Calculated properties

crystal & case & theory & remark & shortest Ir–Ir bond [Å] & largest bonded Ir–Ir distance [Å] & iridium–oxygen bond distance to the adsorbate [Å] \\
\hline
Ir(111), with a quarter layer of O in fcc hollows (2×2) & surface Ir atom (bonded to 9 Ir, and to O of the adsorbate; 1.2 Å below the adsorbate-free surface's top heavy atom) beside intact adsorbed SiMe3(OMe), coverage 0.98 per nm² & r2SCAN+rVV10 & a bond of the surface opens & 2.67 & 2.74 & 2.46 \\